Q: What does HSE06 give for Ba2Cd2(PO4)2(SeO3) (P21/c)?
A: The computed least direct gap is 5.65 eV.

Task: estimate the HSE06 result for KGaSb4 (Pnma).
Answer: computed least direct gap 0.82 eV, computed band gap with spin-orbit coupling 0.72 eV, density 4.93 g/cm³ and energy above competing phases -39 meV/atom

Task: estimate the HSE06 result for SrSn3Se4 (R-3m).
Answer: computed least direct gap 0.46 eV and computed band gap with spin-orbit coupling 0.40 eV

Q: What does HSE06 give for Gd2W4O15 (P21/c)?
A: The computed least direct gap is 5.51 eV and the computed band gap with spin-orbit coupling is 5.40 eV.

Task: estimate the HSE06 result for Ca2MoO4 (Pbca).
Answer: computed least direct gap 1.79 eV, density 4.36 g/cm³ and energy above competing phases 40 meV/atom

When MgSiO3 (enstatite, Pbca) is measured, the band gap is 8.8 eV (300 K, normal-incidence specular reflectance).
Q: What does r2SCAN give for high-pressure clinoenstatite (magnesium metasilicate) (C2/c)?
A: The computed least direct gap is 5.71 eV.

Task: estimate the HSE06 result for Na2UTe2O10 (C2/m).
Answer: computed least direct gap 4.07 eV

Task: estimate the HSE06 result for RbTl3(IO3)6 (P-1).
Answer: computed least direct gap 3.29 eV and computed band gap with spin-orbit coupling 3.18 eV

Q: What does HSE06 give for BaCrTeO6 (C2)?
A: The computed least direct gap is 2.91 eV, the density is 5.20 g/cm³ and the energy above competing phases is 11 meV/atom.

Task: estimate the HSE06 result for Zn4TeSe2S (I-42m).
Answer: computed least direct gap 2.41 eV and computed band gap with spin-orbit coupling 2.27 eV

Task: estimate the HSE06+D3 result for Rb2Sn2O3 (R-3m).
Answer: computed least direct gap 1.55 eV, computed band gap with spin-orbit coupling 1.45 eV, density 4.92 g/cm³ and energy above competing phases -28 meV/atom

Q: What does HSE06 give for bismuth diselenide (C2/m)?
A: The computed least direct gap is 1.21 eV.

Q: What does HSE06 give for RbGaGeAs4 (Pnma)?
A: The computed least direct gap is 1.19 eV.

Task: estimate the r2SCAN result for stannite-type CuZn2GaSe4.
Answer: computed least direct gap 1.04 eV and computed band gap with spin-orbit coupling 1.00 eV

Q: What does HSE06 give for SrAl2Sb2O7 (R32)?
A: The computed least direct gap is 4.71 eV.

Task: estimate the HSE06 result for alpha-cesium molybdate.
Answer: computed least direct gap 6.18 eV

Task: estimate the HSEsol result for Cs16SrHg7I8Br24 (Cm).
Answer: computed least direct gap 3.55 eV, computed band gap with spin-orbit coupling 3.33 eV, density 4.49 g/cm³ and energy above competing phases 21 meV/atom

Task: estimate the HSE06 result for Cu2CdIn2Se5 (Cm).
Answer: computed least direct gap 0.61 eV and computed band gap with spin-orbit coupling 0.57 eV

Q: What does r²SCAN+U+rVV10 give for Mn3PtO8 (R-3m)?
A: The computed least direct gap is 1.42 eV.

Q: What does HSE06 give for Ba2Mg3F10 (C2/m)?
A: The computed least direct gap is 9.50 eV.

Q: What does HSE06 give for SrMg2N2 (P-3m1)?
A: The computed least direct gap is 2.97 eV and the computed band gap with spin-orbit coupling is 2.96 eV.

Task: estimate the HSE06 result for ZrSnSe4 (P-3m1).
Answer: computed least direct gap 1.66 eV and computed band gap with spin-orbit coupling 0.82 eV

Q: What does HSE06 give for Mg2Ge2As3P (C2)?
A: The computed least direct gap is 1.77 eV, the computed band gap with spin-orbit coupling is 1.72 eV, the density is 3.89 g/cm³ and the energy above competing phases is 13 meV/atom.

Task: estimate the HSE06 result for ScGa3N4 (Cm).
Answer: computed least direct gap 3.44 eV and computed band gap with spin-orbit coupling 3.39 eV

Q: What does r²SCANh give for RbCuZrTe3 (Cmcm)?
A: The computed least direct gap is 0.36 eV, the density is 5.53 g/cm³ and the energy above competing phases is -25 meV/atom.

Q: What does HSE06 give for osmium disilicide (Cmce)?
A: The computed least direct gap is 1.59 eV.

Q: What does HSE06 give for Sm3SbO7 (Cmcm) (remark: 4f levels left out)?
A: The computed least direct gap is 4.86 eV.

Q: What does HSE06 give for AgGaSnSe4 (I-4)?
A: The computed least direct gap is 1.83 eV.

Task: estimate the HSE06 result for Na2TlGdCl6 (P21).
Answer: computed least direct gap 5.47 eV

Task: estimate the HSE06 result for Sr5Nb3O12F (P63/m).
Answer: computed least direct gap 6.11 eV

Task: estimate the HSE06 result for Sr2MnSn2O8 (C2/m).
Answer: computed least direct gap 4.36 eV

Q: What does HSE06 give for NaAlSe2 (I4/mcm)?
A: The computed least direct gap is 3.62 eV and the computed band gap with spin-orbit coupling is 3.30 eV.